Nb₂B (R3̄m) was studied in vdW-DF3-opt2, where its formation energy from the elements equals -0.23 eV atom⁻¹.
Within DFT (PBEsol), CuIn5S4Se4 (P-42m) is found to have a lowest zone-center optical phonon frequency (negative if imaginary) of 42.07 cm⁻¹, an average lattice thermal conductivity at room temperature of 3.087 W/m·K, a lattice contribution to the thermal conductivity normal to the c axis at room temperature of 3.305 W/m·K, a phonon thermal conductivity along the c-axis at room temperature of 2.649 W/m·K and an isotropic average of the lattice thermal conductivity tensor at room temperature in the absence of isotopic disorder of 3.108 W/m·K.
VNi (Cmmm) was studied in DFT-LDA, where its lowest zone-center optical phonon frequency (negative if imaginary) equals -86.62 cm⁻¹.
TaZr₂Ge₆ (C222) was studied in DFT (r2SCAN), where its mass density equals 8.514 g/cm3, its average nearest-neighbor distance equals 2.715 Å, its a-axis length equals 5.068 Å, its lattice constant b equals 8.836 Å, its c-axis lattice parameter equals 6.961 Å and its average distance from the Zr site to its 10 nearest neighbors equals 2.870 Å.
Hf₃ScTa₄Ga₄ (I4mm) was studied in PET-OMat-S (machine-learned potential), where its highest Gamma-point phonon wavenumber of the calculated cell equals 228.1 cm⁻¹ and its energy of mixing ΔE_mix (reference states: ScTaGa and HfTaGa, both in space group P4/nmm) equals 4.484 meV per atom.
MgIn₂Se₄ (P4̄2m) was studied in DFT (r2SCAN) (remark: without LO-TO splitting), where its highest phonon wavenumber at q = 0 (without LO–TO splitting) equals 289 cm⁻¹.
ZrTe₂ (R3̄m) was studied in DFT-LDA (remark: without LO-TO splitting), where its highest phonon wavenumber at q = 0 (without LO–TO splitting) equals 227 cm⁻¹.
SnFCl (P4/nmm) was studied in DD-PBE0, where its calculated lowest direct bandgap equals 4.099 eV.
VW₂N₃ (P6̄2c) was studied in hybrid DFT (HSE06) (remark: doubtful: it includes the strain energy of another functional's geometry), where its formation energy from the elements equals -0.55 eV atom⁻¹.
B4N2PAs (P3m1) was studied in DFT (PBEsol) (remark: without LO-TO splitting), where its highest phonon wavenumber at q = 0 (without LO–TO splitting) equals 988 cm⁻¹.
AgAlSe2O8 (C2/m) was studied in DFT (PBEsol), where its static dielectric constant equals 9.5.
Within DFT (r2SCAN), B₃NP₂ (Imm2) (uniaxial strain ∥ [001]: +2.4%) is found to have a volume of 9.8 A^3/atom.
TlNaCu₂Se₂ (P3̄m1) was studied in WC, where its calculated electronic band gap equals 0.24 eV.
Y2PtP (Amm2) was studied in LDA (VWN), where its mean density of states in a window of roughly ±0.2 eV centred on EF equals 0.483 states/eV per atom and its mean carrier speed at the Fermi energy equals 4.005 10⁵ m/s.
Within hybrid DFT (HSE06), La₂NiZn (Amm2) ((001) biaxial strain, ε = -1.5%) is found to have a mean density of states in a window of roughly ±0.2 eV centred on EF of 0.714 states/eV per atom, a mean carrier speed at the Fermi energy of 2.513 10⁵ m/s, a strain energy Es of 1.914 meV per atom and a mean in-plane stress σ∥ (positive = tensile) of -0.756 GPa.
Within AM05, Fr₂LuAgI₃Br₃ (Fmm2) (remark: doubtful: it includes the strain energy of another functional's geometry) is found to have a formation energy from the elements of -1.39 eV atom⁻¹.